DFT-HSE06 run on CO at an selenium site in freestanding monolayer 2H-MoSe2 (remark: such sites, shapes and spins missed their lab check) finished: net spin moment (charge +1) = 1 μB, net spin moment (charge -1) = 1 μB, net spin moment (charge -2) = 0.0 μB
DFT-HSE06 run on Sn-site Zn in free-standing 1T-SnS2 single layer (remark: such sites, shapes and spins missed their lab check) finished: net spin moment (charge 0) = 0.0 μB, distance from the Zn atom to its nearest neighbour, S (charge 0) = 2.33 Å, Bader charge of the Zn atom (charge 0) = 0.98 e, net spin moment (charge -1) = 1 μB, distance from the Zn atom to its nearest neighbour, S (charge -1) = 2.48 Å, Bader charge of the Zn atom (charge -1) = 1.01 e
DFT-HSE06 run on C dangling bond with three Si neighbors and an added F atom near the polar 4H-SiC/SiO2 interface, depth 0.9 Å in the 4H-SiC, SiO2 on C-face (000-1), interface 2 (remark: one site in one model) finished: net spin moment (charge state 0) = 0.00 μB, length of the F atom's shortest bond, to C (charge state 0) = 1.425 Å, intrinsic atomic orbital (IAO) charge of the F atom (charge state 0) = -0.30 e
DFT-HSE06 run on a Ga vacancy with added H near the interface of amorphous SiO2 on amorphous InGaZnO4, 2.6 Å into the amorphous InGaZnO4 from interface 1 (remark: one site in one model) finished: net spin moment (charge state +3) = 1 μB, length of the H atom's shortest bond, to O (charge state +3) = 0.973 Å, intrinsic atomic orbital (IAO) charge of the H atom (charge state +3) = 0.38 e, largest Hirshfeld spin of one atom, on O (charge state +3) = 0.41 μB
DFT-HSE06 run on oxygen vacancy (V_O) in the vicinity of the Al2O3/GaN(0001) interface, Al2O3/GaN interface #2 (N-polar, (000-1)), 1.1 Å on the amorphous Al2O3 side, bonded to 3 Al (remark: one site in one model; the defect moves or rebonds away from this site) finished: net spin moment (charge state -1) = 1 μB, shortest distance across the vacancy, Al-Al (charge state -1) = 2.99 Å, largest Hirshfeld spin of one atom, on Ga (charge state -1) = 0.20 μB
DFT-HSE06 run on O vacancy in the vicinity of the a-Al2O3/a-ZrO2 interface, 4.2 Å from interface 1 in a-ZrO2, coordinated by 3 Zr (remark: one site in one model) finished: net spin moment (charge state +1) = 1 μB, shortest distance across the vacancy, Zr-Zr (charge state +1) = 3.37 Å, largest Hirshfeld spin of one atom, on Zr (charge state +1) = 0.33 μB
DFT-HSE06 run on arsenic-doped phosphorene, arsenic on the phosphorus site, free-standing monolayer (remark: such sites, shapes and spins missed their lab check) finished: net spin moment (charge 0) = 0.0 μB, distance from the As atom to its nearest neighbour, P (charge 0) = 2.33 Å, Bader charge of the As atom (charge 0) = 0.25 e
DFT-HSE06 run on Si0.75Ge0.25(001)/SiO2 interface with Si0.75Ge0.25 pseudomorphically strained to Si, Si dangling bond (backed by two Si and one Ge, a model of the Pb1 centre) near the interface, Si0.75Ge0.25 side of interface 1, d = 1.0 Å (remark: one site in one model) finished: net spin moment (charge state -1) = 0.00 μB, length of the Si atom's shortest bond, to Si (charge state -1) = 2.337 Å, intrinsic atomic orbital (IAO) charge of the Si atom (charge state -1) = -0.36 e
DFT-HSE06 run on free-standing single layer of 1T-SnSe2 with one adsorbed gold atom (remark: such sites, shapes and spins missed their lab check) finished: net spin moment (charge +1) = 0.0 μB, distance from the Au atom to its nearest neighbour, Se (charge +1) = 2.42 Å, height of the Au atom above the sheet's outer atomic plane (charge +1) = 0.43 Å, Bader charge of the Au atom (charge +1) = -0.06 e, net spin moment (charge 0) = 1 μB, distance from the Au atom to its nearest neighbour, Se (charge 0) = 2.51 Å
DFT-HSE06 run on oxygen vacancy (V_O) in the vicinity of the SiO2/GaN(1-100) interface, 1.4 Å from interface 2 in a-SiO2, coordinated by 2 Si (remark: one site in one model) finished: net spin moment (charge state +2) = 0.00 μB, shortest distance across the vacancy, Si-Si (charge state +2) = 4.52 Å
DFT-HSE06 run on O vacancy whose neighbors include 2 N in place of 2 O, near the interface of a-HfO2 on a-In2O3, distance from interface 1 into the amorphous HfO2: 2.0 Å (remark: one site in one model) finished: net spin moment (charge state +1) = 1 μB, largest Hirshfeld spin of one atom, on N (charge state +1) = 0.73 μB
DFT-HSE06 run on Pd on W's site in free-standing monolayer 2H-WS2 (remark: such sites, shapes and spins missed their lab check) finished: net spin moment (charge +1) = 1 μB, distance from the Pd atom to its nearest neighbour, S (charge +1) = 2.32 Å, Bader charge of the Pd atom (charge +1) = 0.29 e, distance from the Pd atom to its nearest neighbour, S (charge 0) = 2.33 Å, Bader charge of the Pd atom (charge 0) = 0.32 e, net spin moment (charge -1) = 1 μB
DFT-HSE06 run on a Si vacancy near the interface of pseudomorphic Si0.5Ge0.5 on Si(001), 2.1 Å into the Si0.5Ge0.5 from interface 1, at a site bonded to 2 Ge + 2 Si (remark: one site in one model) finished: net spin moment (charge state 0) = 0.00 μB, shortest distance across the vacancy, Si-Ge (charge state 0) = 2.89 Å
DFT-HSE06 run on oxygen vacancy (V_O) in the vicinity of the Al2O3/Al0.25Ga0.75N(0001) interface, in a-Al2O3, 0.8 Å from interface 1 with the Ga face (0001) of Al0.25Ga0.75N, bonded to 2 Al and 1 Ga (remark: one site in one model) finished: net spin moment (charge state 0) = 0.00 μB, shortest distance across the vacancy, Al-Ga (charge state 0) = 2.61 Å
r2SCAN+rVV10 run on one nitrogen atom on defect-free free-standing single-layer hexagonal BN, as landed finished: net spin moment = 1 μB
DFT-HSE06 run on Pt interstitial within a freestanding 1T-PtS2 monolayer (remark: the same atoms are lower as another defect; the spin is unsure; such sites, shapes and spins missed their lab check) finished: net spin moment (charge -1) = 3 μB
r2SCAN+rVV10 run on one Ne atom on free-standing monolayer h-BN with a divacancy, physisorbed finished: net spin moment = 0.00 μB
DFT-HSE06 run on O vacancy whose neighbors include 2 N in place of 2 O, near the interface of a-Al2O3 on a-InGaZnO4, distance from interface 2 into the amorphous Al2O3: 0.4 Å (remark: one site in one model; the defect moves or rebonds away from this site) finished: net spin moment (charge state +1) = 1 μB, largest Hirshfeld spin of one atom, on N (charge state +1) = 0.76 μB
DFT-HSE06 run on Cl adatom on free-standing monolayer MoSi2N4 (remark: such sites, shapes and spins missed their lab check) finished: net spin moment (charge +1) = 0.0 μB, distance from the Cl atom to its nearest neighbour, Si (charge +1) = 2.03 Å, height of the Cl atom above the sheet's outer atomic plane (charge +1) = 2.59 Å, Bader charge of the Cl atom (charge +1) = -0.76 e, net spin moment (charge 0) = 1 μB, distance from the Cl atom to its nearest neighbour, Si (charge 0) = 2.05 Å
DFT-HSE06 run on Si dangling bond back-bonded to three O atoms near the SiO2/Si(110) interface, distance from interface 2 into the amorphous SiO2: 4.3 Å (remark: one site in one model) finished: net spin moment (charge state 0) = 1 μB, length of the Si atom's shortest bond, to O (charge state 0) = 1.603 Å, intrinsic atomic orbital (IAO) charge of the Si atom (charge state 0) = 1.41 e, largest Hirshfeld spin of one atom, on Si (charge state 0) = 0.69 μB
DFT-r2SCAN run on one excess Al atom in hydrogenated a-Si with 10% H, q = +1 e, averaged over the simulation cells (remark: a learned potential made the glass; a saddle is unconfirmed) finished: net spin moment (at the transition state of migration) = 0 μB, distance from Al to its nearest atom (at the transition state of migration) = 2.19 Å, strain energy of the glass (at the transition state of migration) = 1.47 eV
DFT-HSE06 run on interstitial hydrogen near the Si2N2O/Si(001) heterointerface, 4.5 Å from interface 2 in a-Si2N2O, bonded to 1 N for q = +1 and to 2 Si for q = -1 (remark: one site in one model) finished: net spin moment (charge state 0) = 1 μB, intrinsic atomic orbital (IAO) charge of the H atom (charge state 0) = -0.03 e, largest Hirshfeld spin of one atom, on H (charge state 0) = 0.42 μB
DFT-HSE06 run on an adatom of Ti on free-standing monolayer 1T-PtSe2 (remark: the same atoms are lower as another defect; such sites, shapes and spins missed their lab check) finished: net spin moment (charge +2) = 0.0 μB, distance from the Ti atom to its nearest neighbour, Se (charge +2) = 2.40 Å, height of the Ti atom above the sheet's outer atomic plane (charge +2) = 0.04 Å, Bader charge of the Ti atom (charge +2) = 1.67 e, net spin moment (charge +1) = 1 μB, distance from the Ti atom to its nearest neighbour, Se (charge +1) = 2.31 Å
DFT-HSE06 run on V_O–N complex near the a-Al2O3/a-InGa3Zn2O8 interface, distance from interface 1 into the amorphous InGa3Zn2O8: 1.1 Å (remark: one site in one model) finished: net spin moment (charge state +1) = 0.00 μB, length of the N atom's shortest bond, to O (charge state +1) = 1.476 Å, intrinsic atomic orbital (IAO) charge of the N atom (charge state +1) = -0.64 e
DFT-HSE06 run on Ta on W's site beside an adatom of H in free-standing monolayer 2H-WSe2 (remark: the same atoms are lower as another defect; such sites, shapes and spins missed their lab check) finished: net spin moment (charge 0) = 0.0 μB, distance from the Ta atom to its nearest neighbour, H (charge 0) = 1.89 Å, Bader charge of the Ta atom (charge 0) = 1.59 e, distance from the H atom to its nearest neighbour, Se (charge 0) = 1.69 Å, Bader charge of the H atom (charge 0) = -0.08 e, net spin moment (charge -1) = 1 μB
DFT-HSE06 run on Se replacing one Mo atom in an isolated Janus MoSSe monolayer of 2H type (remark: may be a broken-symmetry spin state; such sites, shapes and spins missed their lab check) finished: net spin moment (charge 0) = 0.0 μB
DFT-HSE06 run on interstitial H near the interface of Si3N4 with Al0.25Ga0.75N of either polarity, 1.4 Å into the amorphous Si3N4 from interface 1, the metal face, (0001), of Al0.25Ga0.75N against Si3N4, bonded to 1 N at charge +1, bonded to 1 Si at charge -1 (remark: one site in one model; the H stays a proton, with its electrons on the stack's own atoms) finished: net spin moment (charge state 0) = 1 μB, length of the H atom's shortest bond, to N (charge state 0) = 1.026 Å, intrinsic atomic orbital (IAO) charge of the H atom (charge state 0) = 0.31 e, largest Hirshfeld spin of one atom, on Ga (charge state 0) = 0.37 μB
DFT-HSE06 run on O vacancy with 2 N in place of 2 O beside it near the interface of amorphous Al2O3 on bixbyite In2O3(001), 0.0 Å away from interface 1, within the bixbyite In2O3 (remark: one site in one model) finished: net spin moment (charge state +4) = 0.00 μB
DFT-HSE06 run on a Si dangling bond (backed by three N) with added S near the interface of SiO2 on Si3N4, 2.0 Å into the amorphous Si3N4 from interface 1 (remark: one site in one model; the passivant also bonds to other atoms) finished: net spin moment (charge state +1) = 0.00 μB, length of the S atom's shortest bond, to N (charge state +1) = 1.821 Å, intrinsic atomic orbital (IAO) charge of the S atom (charge state +1) = 0.00 e
DFT-HSE06 run on V_O–N complex near the a-Al2O3/a-InGaZn4O7 interface, distance from interface 2 into the amorphous InGaZn4O7: 0.2 Å (remark: one site in one model) finished: net spin moment (charge state +3) = 2 μB, length of the N atom's shortest bond, to O (charge state +3) = 1.227 Å, intrinsic atomic orbital (IAO) charge of the N atom (charge state +3) = -0.24 e, largest Hirshfeld spin of one atom, on N (charge state +3) = 1.01 μB
DFT-HSE06 run on H adsorbed on free-standing single-layer 2H-MoS2 (remark: such sites, shapes and spins missed their lab check) finished: net spin moment (charge +1) = 0.0 μB, distance from the H atom to its nearest neighbour, S (charge +1) = 1.35 Å, height of the H atom above the sheet's outer atomic plane (charge +1) = 1.26 Å, Bader charge of the H atom (charge +1) = 0.11 e, net spin moment (charge 0) = 1 μB, distance from the H atom to its nearest neighbour, S (charge 0) = 1.38 Å
DFT-HSE06 run on V_O–H complex near the a-HfO2/a-InGaZn4O7 interface, distance from interface 1 into the amorphous HfO2: 0.2 Å (remark: one site in one model; the passivant doesn't stay bonded at the defect) finished: net spin moment (charge state +3) = 0.00 μB, length of the H atom's shortest bond, to O (charge state +3) = 0.993 Å, intrinsic atomic orbital (IAO) charge of the H atom (charge state +3) = 0.35 e